Simulation summary

compound	symmetry	system	lab value	theory	remark	result
MnAs	Pnma	-	MnAs (NiAs type, P63/mmc): saturation moment per atom = 1.7 μB (0 K)	WC	-	net magnetization 0.8 Bohr magnetons per atom
InGaSe2	-	sheet, two layers, turned 180°, Se over Se	-	r2SCAN+D3(BJ)	doubtful	electron affinity (EA) 4.2 eV